DFT results

1. Bi3Se4 (space group R-3m, rhombohedral), S replacing Se (6-fold site), with 6.25% sulfur: PBE+D3(BJ) lattice parameter a 4.316 angstrom, unit-cell parameter c 36.67 angstrom, average distance from the dopant site to its 6 nearest neighbors 3.005 angstrom, per-atom volume change ΔV/V0 -0.516 %
2. YScN2 (space group C2/m): DFT-PBE lattice parameter a 11.06 angstrom, length of lattice vector b 3.339 angstrom, unit-cell parameter c 5.801 angstrom
3. GeTe, isolated sheet: DFT-PBE lattice parameter a 4.246 angstrom, length of lattice vector b 4.371 angstrom, mean nearest-neighbour (NN) spacing 2.732 angstrom, thickness between the outermost atoms 3.034 angstrom, average distance d_avg from Te to the 3 nearest atoms 2.832 angstrom
4. In2Ga2Se3Te (space group P3m1, trigonal): PBE+D3(BJ) lattice parameter a 3.966 angstrom, unit-cell parameter c 16.57 angstrom
5. KLiTe (space group P4/nmm, tetragonal), Co replacing Li, 12.5% Co doping, +1.5% biaxial strain in the (001) plane: DFT-PBEsol lattice parameter a 4.849 angstrom, unit-cell parameter c 7.478 angstrom, average distance from the dopant site to its 4 nearest neighbors 2.714 angstrom, per-atom volume change ΔV/V0 -0.944 %
6. Si3GeSn2 (space group Cm, monoclinic): DFT-PBE lattice parameter a 13.85 angstrom, length of lattice vector b 4.125 angstrom, unit-cell parameter c 5.916 angstrom, ρ 4.279 g cm⁻³, mean nearest-neighbour (NN) spacing 2.474 angstrom, lattice angle β of the conventional cell 115.1 degrees
7. MgCdZnO3 (space group P-3m1, trigonal), Ga replacing Cd, with 12.5% gallium: DFT-PBE lattice parameter a 3.138 angstrom, unit-cell parameter c 15.57 angstrom, average distance from the dopant site to its 6 nearest neighbors 2.099 angstrom, per-atom volume change ΔV/V0 -0.494 %
8. ordered GaTe0.5S0.5, isolated sheet: DFT-r2SCAN lattice parameter a 3.865 angstrom, mean nearest-neighbour (NN) spacing 2.470 angstrom, thickness between the outermost atoms 4.718 angstrom, average distance d_avg from Te to the 3 nearest atoms 2.610 angstrom